Computed values

With r2SCAN, we obtain for Ge3 Sb3 Y10 (space group P6̄2m, hexagonal) an interband ε2 at 3 eV of 12 and an interband ε2 at 5 eV of 11. Calculations on the magnesium nickel antimonide MgNiSb (space group Pnma, orthorhombic) with r2SCAN yield an average volume per atom of 18.2 Å^3/atom. With HSE06, we obtain for CuC₁₀N₂H₆I₄Cl₂ (space group P1̄, triclinic) a theoretical band gap of 2.70 eV. With HSE06, we obtain for nickel diselenite (space group C2/c, monoclinic) a theoretical band gap of 3.64 eV. With r2SCAN, we obtain for F8 Fr3 Te1 (space group I4̄2m, tetragonal) a mean Bader basin volume V_Bader of Fr of 40.8 Å^3, a mean Bader basin volume V_Bader of Te of 9.8 Å^3 and a mean Bader basin volume V_Bader of F of 15.0 Å^3. Calculations on AgZn6Ga8 (space group R-3) with r2SCAN yield an interband ε2 at 0.5 eV of 214, an interband ε2 at 0.75 eV of 112, an interband ε2 at 1 eV of 75, an interband ε2 at 1.25 eV of 62, an interband ε2 at 1.5 eV of 53 and an interband ε2 at 2 eV of 34. With r2SCAN, we obtain for ordered Zr₁.₅Ti₀.₅Pd (space group Cmmm, orthorhombic) an EFG Vzz (Ti) of -3.03 ×10²¹ V/m², an EFG asymmetry (Ti) of 0.82, a Ti NQCC (absolute value) of 18.1 MHz, a highest-frequency Ti NQR line of 3.60 MHz, an EFG Vzz (Pd) of 6.13 ×10²¹ V/m² and an EFG asymmetry (Pd) of 0.44. Calculations on the rhodium tin silicide Rh₅SnSi (space group P4/mmm, tetragonal) with r2SCAN yield an interband ε2 at 0.5 eV of 89, an interband ε2 at 0.75 eV of 75, an interband ε2 at 1 eV of 57, an interband ε2 at 1.25 eV of 37, an interband ε2 at 1.5 eV of 24 and an interband ε2 at 2 eV of 22. Calculations on intermetallic LaPdSn₃ (space group Cmmm, orthorhombic) with r2SCAN yield a minimum Pd–Sn interatomic distance of 2.59 Å and a minimum La–Sn interatomic distance of 3.46 Å. With r2SCAN, we obtain for intermetallic TaRhIrCu (space group F4̄3m, cubic) a small-sphere absorption in water over the 400–700 nm range of 9.6 μm²/μm³ and a small-sphere absorption in water over the 700–1350 nm range of 3.8 μm²/μm³. With r2SCAN+rVV10, we obtain for ScZr2Te4 (space group C2/m) a Te 5p PDOS per atom integrated over occupied states of 4.5 and an occupied Te 5p band center relative to the Fermi level of -3.51 eV. Calculations on C₁₂H₁₀O₁₂Pb₃ (space group C2/c, monoclinic) with r2SCAN shifted to the HSE06 gap + SOC yield a threshold energy for direct absorption of 1 per micrometer of 5.01 eV, a theoretical absorption onset relative to the band gap of 0.02 eV, a threshold energy for direct absorption of 10 per micrometer of 5.24 eV, an optical absorption coefficient for vertical transitions at a wavelength of 589 nm of 0.00 per μm and an ideal PCE at 0.5 μm absorber thickness (direct transitions only) of 0.0 %. Calculations on the francium plutonium oxide Fr₅PuO₆ (space group C2/m, monoclinic) with r2SCAN+U yield an absolute local spin moment on Pu including SOC of 1.19 Bohr magnetons and a total ms (with SOC) of 0.97 μB per formula unit. With r2SCAN, we obtain for Sc2ZrCu4Si4 (space group Immm) a real part of the dielectric constant at a wavelength of 633 nm of 12 and an ε″(633 nm) of 19. With r2SCAN, we obtain for the strontium iron platinum oxide SrFePtO₆ (space group P312, trigonal) an EFG Vzz (Sr) of -6.62 ×10²¹ V/m², an EFG asymmetry (Sr) of 0.11, a Sr NQCC (absolute value) of 48.8 MHz, a highest-frequency Sr NQR line of 8.13 MHz, an EFG Vzz (Fe) of 2.25 ×10²¹ V/m² and an EFG asymmetry (Fe) of 0.35. Calculations on MgCo8 (space group I4/mmm) with r2SCAN yield a shear modulus of elasticity of 81.3 GPa, an elastic modulus of 211 GPa, a ν of 0.30, a mass density of 8.02 g cm⁻³, a K of 174 GPa and a universal anisotropic index of 1.7.